First-principles data

PBEsol + transition-state theory with r2SCAN vibrations predicts that WSi2 in I4/mmm (0.2 at.% excess W) (remark: the same calculation in r2SCAN missed its lab check on diffusion in compounds; a lower path may exist; may not be converged with the cell's size) has a Arrhenius activation energy at 300 °C of the net-transport (not tracer) diffusivity of W (along c) of 3.16 eV, a log10 of the net-transport (not tracer) diffusivity of W in cm²/s at 100 °C (along c) of -46.6, a log10 of the net-transport (not tracer) diffusivity of W in cm²/s at 300 °C (along c) of -31.6 and a log10 of the net-transport (not tracer) diffusivity of W in cm²/s at 400 °C (along c) of -27.5.